Calculated properties

According to DD-r2SCANH with spin-orbit coupling, wurtz-stannite CZSiS has a computed band gap E_g of 2.87 eV. Measurements on it find a band gap of 3.04 eV (orthorhombic, wurtzite-derived).
According to LDA, the (010) face of LaPdIn2 in #63 has a specific surface energy of 0.99 J m⁻².
At the r²SCAN level, the (001) face of TiGeSb in #129 (remark: on (001), next to Sb) shows a r²SCAN barrier height ΔE‡ for dissociating adsorbed H2O of 1.06 eV, an activation barrier E_a for dissociative adsorption of H2O(g) calculated with the r2SCAN functional of 0.92 eV, a final-state energy for H2O dissociation onto adjacent sites (r2SCAN) of 0.19 eV and a transition-state (TS) energy for H2O splitting at the r2SCAN level of 0.92 eV.
At the r²SCAN level, the (01-15) face of LuBiO2 in #166 shows a specific surface energy of 0.81 J m⁻².
According to r²SCAN, Ti5NbC6 in #12 has a G of 204 GPa and a Young's modulus of 490 GPa.
According to r²SCAN, half-Heusler LiCdP in F-43m has a bulk modulus B_0 of 59 GPa.
According to r²SCAN, lanthanum tantalum oxynitride in #1 has a volume per atom of 13.3 Å³ per atom.
According to r²SCAN, the (010) surface of Ba5(BO3)3Cl in C2221 (remark: may be polar) has a specific surface energy of 0.83 J m⁻².